Computed values

rev-vdW-DF2 gives AlCl adlayer on the Al-terminated θ-CuAl2(001) surface (1.46 nm² cell) a layer-averaged Bader charge of the adsorbates at a surface density of 8.2 nm⁻² of 0.02 e, a φ (coverage 8.9 nm⁻²) of 5.41 eV and a φ (coverage 9.6 nm⁻²) of 5.13 eV.